GaSrPO in P6$_3$mc was studied in r2SCAN shifted to the HSE06 gap, where its static refractive index n(0) equals 2.46, its high-frequency dielectric constant equals 6.08, its RI at 589 nm equals 2.66, its long-wavelength birefringence equals 0.399, its Δn(589 nm) equals 0.554 and its Abbe's number equals 9.0.
Within r2SCAN shifted to the HSE06 gap, ordered In$_{0.5}$Al$_{0.5}$F$_3$ in P$\bar{3}$1c is found to have a static refractive index n(0) of 1.44, a high-frequency dielectric constant of 2.08, a RI at 589 nm of 1.45, a long-wavelength birefringence of 0.005, a Δn(589 nm) of 0.005 and an Abbe's number of 100.
Within r2SCAN+rVV10 shifted to the HSE06 gap, C$_{16}$H$_{26}$B$_2$N$_2$O$_8$ in P1 is found to have a static refractive index n(0) of 1.65, a high-frequency dielectric constant of 2.74, a RI at 589 nm of 1.68, a long-wavelength birefringence of 0.174, a Δn(589 nm) of 0.195 and an Abbe's number of 36.
Within r2SCAN+rVV10 shifted to the HSE06 gap, AlAuTe$_2$ in Cc is found to have a static refractive index n(0) of 2.91, a high-frequency dielectric constant of 8.47, a RI at 589 nm of 3.34, a long-wavelength birefringence of 0.243, a Δn(589 nm) of 0.458 and a lowest photon energy with direct absorption coefficient α$_{dir}$ ≥ 1 μm⁻¹ of 2.24 eV.
Within r2SCAN shifted to the HSE06 gap, Lu$_4$Ba$_3$O$_9$ in R32 is found to have a static refractive index n(0) of 1.96, a high-frequency dielectric constant of 3.85, a RI at 589 nm of 2.00, a long-wavelength birefringence of 0.036, a Δn(589 nm) of 0.041 and an Abbe's number of 38.
Cs2PtH4 in P42/mnm was studied in r2SCAN shifted to the HSE06 gap, where its static refractive index n(0) equals 1.76, its high-frequency dielectric constant equals 3.10, its RI at 589 nm equals 1.81, its long-wavelength birefringence equals 0.010, its Δn(589 nm) equals 0.003 and its Abbe's number equals 20.
SrMg2Al2N4 in Cm was studied in r2SCAN shifted to the HSE06 gap, where its static refractive index n(0) equals 2.13, its high-frequency dielectric constant equals 4.54, its RI at 589 nm equals 2.20, its long-wavelength birefringence equals 0.061, its Δn(589 nm) equals 0.076 and its Abbe's number equals 23.
TaBa$_2$Li$_3$N$_4$ in C2/c was studied in r2SCAN shifted to the HSE06 gap, where its static refractive index n(0) equals 2.30, its high-frequency dielectric constant equals 5.30, its RI at 589 nm equals 2.41, its long-wavelength birefringence equals 0.041, its Δn(589 nm) equals 0.050 and its Abbe's number equals 15.
Within r2SCAN shifted to the HSE06 gap, ZnRaPH in P3m1 is found to have a static refractive index n(0) of 2.84, a high-frequency dielectric constant of 8.09, a RI at 589 nm of 3.33, a long-wavelength birefringence of 0.290, a Δn(589 nm) of 0.542 and a lowest photon energy with direct absorption coefficient α$_{dir}$ ≥ 1 μm⁻¹ of 2.30 eV.
Within r2SCAN shifted to the HSE06 gap, OsNa$_5$O$_6$ in C2/m is found to have a static refractive index n(0) of 2.47, a high-frequency dielectric constant of 6.09, a long-wavelength birefringence of 0.610, a Δn(589 nm) of 2.078, a lowest photon energy with direct absorption coefficient α$_{dir}$ ≥ 1 μm⁻¹ of 1.49 eV and a calculated blueshift of the absorption onset from the bandgap of 0.07 eV.
calcium hafnate in P4/mbm was studied in r2SCAN shifted to the HSE06 gap, where its static refractive index n(0) equals 1.96, its high-frequency dielectric constant equals 3.83, its RI at 589 nm equals 1.99, its long-wavelength birefringence equals 0.021, its Δn(589 nm) equals 0.021 and its Abbe's number equals 42.
Within r2SCAN+U shifted to the HSE06 gap, Li$_3$MnSiO$_7$C in P2$_1$/m is found to have a static refractive index n(0) of 1.71, a high-frequency dielectric constant of 2.92, a RI at 589 nm of 1.74, a long-wavelength birefringence of 0.093, a Δn(589 nm) of 0.107 and an Abbe's number of 33.
Within r2SCAN shifted to the HSE06 gap, Sc$_2$NiBaS$_4$ in Cmcm is found to have a static refractive index n(0) of 3.26, a high-frequency dielectric constant of 10.6, a RI at 589 nm of 3.81, a long-wavelength birefringence of 0.396, a Δn(589 nm) of 1.712 and a lowest photon energy with direct absorption coefficient α$_{dir}$ ≥ 1 μm⁻¹ of 0.88 eV.
Within r2SCAN shifted to the HSE06 gap, BaGa2SiO6 in C2/c is found to have a static refractive index n(0) of 1.69, a high-frequency dielectric constant of 2.86, a RI at 589 nm of 1.71, a long-wavelength birefringence of 0.088, a Δn(589 nm) of 0.094 and an Abbe's number of 50.
NpBaLiO$_5$ in C2/c was studied in r2SCAN shifted to the HSE06 gap, where its static refractive index n(0) equals 1.99, its high-frequency dielectric constant equals 3.95, its RI at 589 nm equals 2.06, its long-wavelength birefringence equals 0.079, its Δn(589 nm) equals 0.066 and its Abbe's number equals 19.
CrSrF$_6$ in Fm$\bar{3}$m was studied in r2SCAN+U shifted to the HSE06 gap, where its static refractive index n(0) equals 1.44, its high-frequency dielectric constant equals 2.06, its RI at 589 nm equals 1.45, its Abbe's number equals 33, its lowest photon energy with direct absorption coefficient α$_{dir}$ ≥ 1 μm⁻¹ equals 3.37 eV and its calculated blueshift of the absorption onset from the bandgap equals 0.14 eV.
Within r2SCAN+rVV10 shifted to the HSE06 gap, Pb$_2$TlCl$_5$ in P2$_1$/c is found to have a static refractive index n(0) of 2.17, a high-frequency dielectric constant of 4.70, a RI at 589 nm of 2.25, a long-wavelength birefringence of 0.030, a Δn(589 nm) of 0.033 and an Abbe's number of 20.
Within r2SCAN shifted to the HSE06 gap, PuK$_3$Rb$_2$O$_6$ in C2/m is found to have a static refractive index n(0) of 1.85, a high-frequency dielectric constant of 3.43, a RI at 589 nm of 1.92, a long-wavelength birefringence of 0.018, a Δn(589 nm) of 0.025 and an Abbe's number of 14.
Ag$_2$Cs$_6$Br$_3$Cl in C2/m was studied in r2SCAN+rVV10 shifted to the HSE06 gap, where its static refractive index n(0) equals 1.86, its high-frequency dielectric constant equals 3.45, its RI at 589 nm equals 2.08, its long-wavelength birefringence equals 0.033, its Δn(589 nm) equals 0.154 and its lowest photon energy with direct absorption coefficient α$_{dir}$ ≥ 1 μm⁻¹ equals 2.60 eV.
Within r2SCAN shifted to the HSE06 gap, NbCa$_2$Na$_3$S$_6$ in C2/m is found to have a static refractive index n(0) of 2.50, a high-frequency dielectric constant of 6.25, a RI at 589 nm of 3.14, a long-wavelength birefringence of 0.111, a Δn(589 nm) of 0.230 and a lowest photon energy with direct absorption coefficient α$_{dir}$ ≥ 1 μm⁻¹ of 2.19 eV.
Cd$_2$PbRb$_2$Te$_4$ in C2/m was studied in r2SCAN+rVV10 shifted to the HSE06 gap, where its static refractive index n(0) equals 2.68, its high-frequency dielectric constant equals 7.18, its RI at 589 nm equals 3.05, its long-wavelength birefringence equals 0.071, its Δn(589 nm) equals 0.108 and its lowest photon energy with direct absorption coefficient α$_{dir}$ ≥ 1 μm⁻¹ equals 2.39 eV.
Within r2SCAN+rVV10 shifted to the HSE06 gap, C$_{24}$H$_{22}$Br$_6$N$_4$O$_2$Pt in P$\bar{1}$ is found to have a static refractive index n(0) of 2.00, a high-frequency dielectric constant of 4.01, a RI at 589 nm of 2.12, a long-wavelength birefringence of 0.411, a Δn(589 nm) of 0.490 and an Abbe's number of 10.
Within r2SCAN shifted to the HSE06 gap, TlKSO$_4$ in P2$_1$/m is found to have a static refractive index n(0) of 1.69, a high-frequency dielectric constant of 2.84, a RI at 589 nm of 1.71, a long-wavelength birefringence of 0.015, a Δn(589 nm) of 0.017 and an Abbe's number of 41.
Ba2TbInSe5 in Cmc21 was studied in r2SCAN+rVV10 shifted to the HSE06 gap, where its static refractive index n(0) equals 2.48, its high-frequency dielectric constant equals 6.14, its RI at 589 nm equals 2.73, its long-wavelength birefringence equals 0.067, its Δn(589 nm) equals 0.098 and its lowest photon energy with direct absorption coefficient α$_{dir}$ ≥ 1 μm⁻¹ equals 2.16 eV.